hybrid DFT (HSE06) gives Cd2Hg2ZnS5 [#160] (-0.75% biaxial strain parallel to (0001)) a lattice constant a of 4.072 Å, a lattice constant c of 50.83 Å, a density of 5.813 g/cm³, a mean distance to the nearest neighbour of 2.485 Å, a shortest distance from S to its first shell of neighbours of 2.339 Å and a longest distance from S to its first shell of neighbours of 2.544 Å.

hybrid DFT (HSE06) gives In3AlPAs3 [#160] a theoretical band gap of 1.1 eV.